* tetragonal PtPd2In intermetallic (P4/mmm, tetragonal), Au on the Pd site (Au_Pd), 6.25% Au doping: r2SCAN lattice constant a 4.031 Å, lattice constant c 3.987 Å, mean distance from the doped site to its 12 nearest neighbours 2.857 Å, change in volume per atom 0.511 %